Calculated properties

## α-quartz SiO2(0001) with 9.7 F per nm², recoil ejection of SiF2 from the surface, kick along the outward normal to the group SiF2 as a whole, which has 2 Si-O bonds to the surface and whose Si lies 1.29 Å below the highest atom, 1.44 nm² cell at 0 K, one trajectory after a recoil of 17.83 eV
r²SCAN molecular dynamics results
remark: may be off, as the trajectory didn't conserve energy well
maximum restoring force on SiF$_2$: 9.44 eV/Å
vertical displacement of SiF$_2$ at maximum force: 1.14 Å
polar angle of the SiF$_2$O flight direction upon escape from the surface: 45 degrees
in-plane translational energy of SiF$_2$O on leaving the surface: 0.33 eV
internal (rotational + vibrational) kinetic energy of the ejected SiF$_2$O as it comes clear: 0.96 eV
slab kinetic energy as SiF$_2$O clears the surface: 5.27 eV